First-principles data

DFT-HSE06 predicts that monoclinic K$_{4}$NaLiB$_{2}$P$_{4}$ (Cm) has a calculated E$_{g}$ (direct) of 2.647 eV and a median energy of optical transitions of 5.067 eV.
vdW-DF2 predicts that monoclinic indium orthoniobate (remark: doubtful: it includes the strain energy of another functional's geometry) has a heat of formation of -2.50 eV atom⁻¹.